r2SCAN+rVV10 gives a HfSnN2(11-20) slab (R3m, rhombohedral) a surface energy of 1.1 J/m².